First-principles data

MACE-MPA-0 (machine-learned potential) predicts that Cu3Zr4 in I4/mmm (remark: without LO-TO splitting) has a top zone-centre optical mode of 175 cm-1.